DFT results

a-SiO2 (4.1 OH/nm²), reaction O-H* + SiH2(NEt2)2 → O-SiH(NEt2)2* + H2 (SiH2(NEt2)2 = bis(diethylamino)silane), 1.45 nm² supercell
functional: optB88-vdW//r2SCAN+rVV10
remark: r2SCAN+rVV10 missed its lab check on barriers; one patch of a glass that a learned potential made; the slab has a lower form
transition-state energy (relative to the separated reactants): -0.02 eV

bare ruthenium(0001), reaction Hf(MeCp)2Me(OMe) → Hf(MeCp)2(OMe)* + Me* (Hf(MeCp)2Me(OMe) = methoxo(methyl)bis(methylcyclopentadienyl)hafnium) at a full inhibitor layer of acetic acid (bound by AcOH → C2H3O2* + ½ H2; 7.6 per nm²), less one molecule per cell,, 1.57 nm² supercell
functional: rev-vdW-DF2//r2SCAN+rVV10
remark: not checked against measurements; a surface atom is drawn up, over an unknown barrier; from a constrained structure, not a true saddle; the inhibitors move aside, over an unknown barrier
transition-state energy (relative to the separated reactants): 4.09 eV
activation barrier (from the adsorbed state): 4.60 eV
shift of the transition-state energy by the inhibitor (inhibited less uninhibited surface, each at its best site): 5.30 eV